| compound | symmetry | system | functional | remark | result |
|---|---|---|---|---|---|
| Y6WS12 | R-3, rhombohedral | -0.8% biaxial strain in the (0001) plane | GLLB-SC | - | hole mass (harmonic mean over directions) 0.673 m_e |
| CsAgGeF6 | P312 | - | PBEsol+D3 | - | bulk modulus 29 GPa |
| L12 TiCo3 | Pm-3m, cubic | +3% biaxial strain in the (110) plane, other dimensions held | WC | - | density of states within about 0.2 eV of the Fermi level 1.161 states/eV per atom; mean Fermi velocity 2.333 10⁵ m/s; spin polarisation near the Fermi level -74.66 %; largest spin moment on one atom 1.146 μB |
| stannite Cu2CdGeSe4 | I-42m | - | DFT-r2SCAN | - | volume 23.1 Å³ per atom |
| Mn2CSb | P6_3/mmc, hexagonal | - | DFT-PBEsol | - | lowest optical phonon at the zone centre (negative if imaginary) 28.32 cm⁻¹ |
| Al2Ge2O7 | P4_32_12, tetragonal | - | OFR2 | doubtful | hole mass (harmonic mean over directions) 1.846 m_e |
| Mg3Pb4S3Se4 | R3m, rhombohedral | - | OFR2 | - | hole mass (harmonic mean over directions) 0.268 m_e |
| RuAgCu2 | P2/m | on the lattice of NiAgCu2 | DFT-PBEsol | - | mean distance to the nearest neighbour 2.591 Å; mean distance from the Ru site to its 12 nearest neighbours 2.605 Å |
| RbNCO | R3m, rhombohedral | - | optB88-vdW | without LO-TO splitting | highest zone-center phonon 2140 cm⁻¹ |
| LaNi2Ge | Cmcm, orthorhombic | -1.6% biaxial strain in the (001) plane | DFT-HSE06 | - | density of states within about 0.2 eV of the Fermi level 0.581 states/eV per atom |
| NaSnPO5 | C2/c, monoclinic | - | DFT-r2SCAN | doubtful | hole mass (harmonic mean over directions) 3.352 m_e |
| Ti4RhCo3 | P4/mmm, tetragonal | - | WC | - | calculated band gap 0.00 eV |
| LiAgAl2Sn2Se8 | Imm2, orthorhombic | - | PET-OMAD-S (machine-learned potential) | - | volume 23.2 Å³ per atom |
| V6O | P-31m, trigonal | on the lattice of Ti6O | DFT-HSE06 | doubtful: this method may have relaxed the cell to another structure than the given one | density of states within about 0.2 eV of the Fermi level 0.835 states/eV per atom |
| Tl2TeCl4Br2 | I4/mmm, tetragonal | - | OFR2 | - | calculated smallest direct gap 2.392 eV |
| Nb4PbC2 | R-3m, rhombohedral | - | PET-MAD-S 1.6 (machine-learned potential) | without LO-TO splitting | highest zone-center phonon 580 cm⁻¹ |
| Pt5AgSe | P4/mmm | - | DFT-PBEsol | - | formation energy 0.06 eV per atom |
| Sn4S7Te | P3m1, trigonal | on the lattice of W4S7Te | rVV10 | - | elastic constant C11 180.9 GPa; elastic constant C12 80.28 GPa; elastic constant C13 79.72 GPa; elastic constant C33 -13.97 GPa; elastic constant C44 -3.49 GPa |
| Ti2NbVO8 | P2/m, monoclinic | +1.5% biaxial strain in the (001) plane, other dimensions held | DFT-PBEsol | - | magnetic moment 0.17 μB per atom |
| LaPdGeN | P4/nmm, tetragonal | - | PBEsol+DMFT | - | largest lasting moment of a d shell in the paramagnet 0.016 μB; largest instantaneous moment of a d shell 0.737 μB; mass enhancement of the quasiparticles 1.012 |
| Cr2B3 | Cmcm, orthorhombic | -0.5% uniaxial strain along [010] | DFT-r2SCAN | - | calculated band gap 0.00 eV |
| Y2BiC2 | I4/mmm, tetragonal | - | MACE-MPA-0 (machine-learned potential) | - | formation energy 0.25 eV per atom |
| TlMnF3 | Pm-3m | +2% uniaxial strain along [001] | mBJ | doubtful | hole mass (harmonic mean over directions) 4.934 m_e |
| MgZnGeSiAs4 | I-4 | -1.2% uniaxial strain along [110] | DFT-PBEsol | - | volume 22.9 Å³ per atom |
| Ca2N2Cl | C2/c | - | DFT-PBEsol | - | formation energy -1.33 eV per atom |
| LaZnGa3 | I-4m2 | +1.8% shear strain between [100] and [001] | v2-sregTM | - | calculated band gap 0.00 eV |
| PrNiSi | P4/nmm, tetragonal | - | DFT-HSE06 | - | magnetic moment 0.82 μB per atom |
| BaLuTe2F | P4/mmm, tetragonal | - | DFT (LDA) | - | elastic constant C33 160.1 GPa; elastic constant C44 20.30 GPa; Poisson's ratio (Hill average) 0.262; longitudinal speed of sound in a polycrystal 3.859 km/s; transverse speed of sound in a polycrystal 2.191 km/s; elastic Debye temperature 237.1 K |
| C2H4As4 | Cc, monoclinic | - | r2SCAN+D3(BJ) | - | calculated band gap 1.70 eV |
| infinite-layer nickelate GdNiO2 | - | - | DFT-HSE06 | - | elastic constant C13 50.77 GPa; elastic constant C33 289.6 GPa; elastic constant C44 33.92 GPa; largest spin moment on one atom 6.976 μB; Poisson's ratio (Hill average) 0.309; longitudinal speed of sound in a polycrystal 5.473 km/s |
| KYS2 | R-3m, rhombohedral | on the lattice of KLaS2 | DFT-r2SCAN | - | elastic constant C13 9.55 GPa; elastic constant C33 48.09 GPa; elastic constant C44 18.69 GPa; Poisson's ratio (Hill average) 0.170; longitudinal speed of sound in a polycrystal 4.580 km/s; transverse speed of sound in a polycrystal 2.889 km/s |
| HgZn2Te3 | Imm2, orthorhombic | - | DFT-PBEsol | - | calculated smallest direct gap 0.427 eV |